Simulation summary

Calculations on Y₂PtPdP₂ (P-6m2) with GGA-PBEsol yield an energy of formation of -1.37 eV/atom.
Calculations on TiSSe (P3m1) with rVV10 yield an energy of formation of -1.26 eV/atom.
Calculations on HfMo₃Se₂Te₆ (P3m1) with BEEF-vdW yield an energy of formation of -0.42 eV/atom.
Calculations on HfTa₂C₃ (P-3m1) with LAK (remark: doubtful: it includes the strain energy of another functional's geometry) yield an energy of formation of -0.65 eV/atom.
Calculations on VPt3Zn2 (P4/mmm) with r²SCAN+D3(BJ)-ATM yield an energy of formation of -0.61 eV/atom.
Calculations on Cu₂GaBS₄ (I-42m) with r²SCAN yield an energy of formation of -0.56 eV/atom.
Calculations on CoNiAl₂ (Pmc2₁) with GGA-PBEsol yield an energy of formation of -0.47 eV/atom.
With r²SCAN+rVV10, we obtain for Ca3MnCuO5 (Imm2) an energy of formation of -2.53 eV/atom.
With r²SCAN, we obtain for LiLuTe₂ (R-3m) an energy of formation of -1.46 eV/atom.
With SOGGA, we obtain for TaMoGe2Si2 (C2/m) an energy of formation of -0.46 eV/atom.
With r²SCAN, we obtain for BaSc₂Y (P4/mmm) an energy of formation of 0.27 eV/atom.
Calculations on MgAuIn (F-43m) with MS2 yield an energy of formation of -0.42 eV/atom.
Calculations on SrMgZn₂Ge₂ (P-3m1) with PET-MAD-S 1.6 (machine-learned potential) yield an energy of formation of -0.40 eV/atom.
Calculations on NiAuTe (P4/nmm) with r²SCAN yield an energy of formation of 0.04 eV/atom.
With GGA-PBEsol, we obtain for Rb2TeBr4I2 (C2/m) an energy of formation of -1.13 eV/atom.
With r²SCAN, we obtain for SrCaMo₂O₈ (I-4) an energy of formation of -2.80 eV/atom.